Crystal & Symmetry & Functional & Enthalpy of formation [eV/atom] \\
\hline
InB4P4Sb & Imm2 & r2SCAN & -0.04 \\
rhombohedral In1 Mg1 Sr1 Zn1 & R3m & MACE-MPA-0 (machine-learned potential) & -0.22 \\